First-principles data

Task: estimate the DFT (r2SCAN) result for Pca2₁ Hf₀.₅Zr₀.₅O₂ with 3.12% Ba on cation sites, compensated by vacancies on 1.56% of O sites ((001) epitaxial film, 0% biaxial strain, alloy modeled by one Zr₁₆Hf₁₅BaO₆₃ SQS, polarization reversal of 32 formula units along the lowest path found without constraints) (remark: not checked against measurements; the path passes a structure below both polar states).
Answer: switching barrier 26.0 meV per formula unit